DFT results

## missing O atom with F added, near the boundary of amorphous SiO2 on amorphous InGaZnO4 (model 2), in the amorphous SiO2, 5.7 Å away from interface 1
TASK results
remark: one site in one model; one charge is only metastable; the same calculation in HSE06 missed its lab check
transition level above valence band of amorphous InGaZnO4 (+1/0): 2.74 eV